Calculations on a NiSb(101̄0) [P6₃/mmc]/LaAlO₃(112̄0) [R3̄c] junction with r2SCAN+rVV10 yield a shortest interatomic distance across the interface of 2.19 Å and an interface dipole of 0.56 eV.
Calculations on a ScGe₂(010) [Cmcm]/GeO₂(100) [P4₂/mnm] junction with r2SCAN+rVV10 yield a shortest interatomic distance across the interface of 1.99 Å and an interface dipole of -2.76 eV.
Calculations on a Pt(111) [Fm3̄m]/CsS(010) [Immm] junction with r2SCAN+rVV10 yield a shortest interatomic distance across the interface of 2.24 Å and an interface dipole of 2.28 eV.
With r2SCAN+rVV10, we obtain for Pm-3m LaSn3(100) on C2/c Y2MoO6(100) a shortest interatomic distance across the interface of 2.30 Å and an interface dipole of -0.70 eV.
With r2SCAN+rVV10, we obtain for a W₂B(001) [I4/mcm]/GaAs(100) [F4̄3m] junction a shortest interatomic distance across the interface of 2.54 Å and an interface dipole of -0.65 eV.
With r2SCAN+rVV10, we obtain for a PdCoO₂(0001) [R3̄m]/NaH(100) [Fm3̄m] junction a shortest interatomic distance across the interface of 1.62 Å and an interface dipole of 3.93 eV.
With r2SCAN+rVV10, we obtain for a NiS(022̄1) [R3m]/Ca₂ZnN₂(001) [I4/mmm] junction a shortest interatomic distance across the interface of 1.86 Å and an interface dipole of 3.19 eV.
Calculations on Pmmn CuTe(001) on Pnma MoO3(100) with r2SCAN+rVV10 yield a shortest interatomic distance across the interface of 3.04 Å and an interface dipole of -2.13 eV.
With r2SCAN+rVV10, we obtain for an YSi₂(001) [I4₁/amd]/BaMg₂As₂(101̄1) [P3̄m1] junction a shortest interatomic distance across the interface of 2.40 Å and an interface dipole of 1.39 eV.
With r2SCAN+rVV10, we obtain for a PdCoO₂(011̄2) [R3̄m]/MoO₃(100) [Pnma] junction a shortest interatomic distance across the interface of 1.91 Å and an interface dipole of -1.68 eV.
With r2SCAN+rVV10, we obtain for a SrPd₂(100) [Fd3̄m]/MgS(100) [Fm3̄m] junction a shortest interatomic distance across the interface of 2.50 Å and an interface dipole of 0.62 eV.
Calculations on a WB(001) [I4₁/amd]/HfO₂(100) [Pca2₁] junction with r2SCAN+rVV10 yield a shortest interatomic distance across the interface of 2.09 Å and an interface dipole of 0.07 eV.
Calculations on a TaSe₃(001) [P2₁/m]/HfO₂(110) [Pca2₁] junction with r2SCAN+rVV10 yield a shortest interatomic distance across the interface of 2.82 Å and an interface dipole of 0.15 eV.
With r2SCAN+rVV10, we obtain for a ZrPtGe(001) [Pnma]/TlErS₂(0001) [R3̄m] junction a shortest interatomic distance across the interface of 2.67 Å and an interface dipole of 1.79 eV.
Calculations on a NbN(100) [Fm3̄m]/MoS₂(0001) [P6₃/mmc] junction with r2SCAN+rVV10 yield a shortest interatomic distance across the interface of 2.68 Å and an interface dipole of -1.41 eV.
Calculations on a Zr(101̄0) [P6₃/mmc]/GaN(101̄0) [P6₃mc] junction with r2SCAN+rVV10 yield a shortest interatomic distance across the interface of 2.03 Å and an interface dipole of -0.71 eV.